DFT results

Formula; Symmetry; System; Functional; Work function [eV]
niobium gallium antimonide Nb5GaSb2; I4/mcm, no. 140; (001)-oriented surface; r²SCAN; 3.84
half-Heusler MgPdSb; F-43m, no. 216; (100)-oriented surface; r²SCAN; 4.30
Mn-Ir-Al compound MnIrAl2; P4/mmm, no. 123; (101)-oriented surface; r²SCAN; 4.09
Ti-Cu-Ga compound Ti2CuGa; P4/mmm, no. 123; (212)-oriented surface; GGA-PBEsol; 4.06
iron trialuminide (FeAl3); P42/mnm, no. 136; (111)-oriented surface, spin-restricted; r²SCAN; 4.24
La3HgN; Pm-3m; (210) surface; r²SCAN; 2.61
B2 CaCd; Pm-3m, no. 221; (321)-oriented surface; r²SCAN; 3.00
NiIrGe2; P21/m; (001) surface, no spin; r²SCAN; 4.63
Cu8Si; I4/mmm; (100) surface; r²SCAN; 4.73
scandium titanium iridium boride Sc2TiIr5B2; P4/mbm, no. 127; (101)-oriented surface; r²SCAN; 3.63
titanium oxide Ti10O13; C2/m, no. 12; (010)-oriented surface; GGA-PBEsol; 2.50
Li-Ag-In compound Li2AgIn2; R-3m, no. 166; (01-15)-oriented surface; r²SCAN; 4.01
V2CAs MAX phase; -; (10-10)-oriented surface; r²SCAN; 4.67
barium iridium oxide Ba2Ir3O8; C2/m, no. 12; (100)-oriented surface; r2SCAN+rVV10; 1.53
La-Mg-Cu compound LaMg4Cu2; P42/mnm, no. 136; (211)-oriented surface; r²SCAN; 3.66
La3 O1 Si2; C2/c, no. 15; (101)-oriented surface; r2SCAN+rVV10; 3.07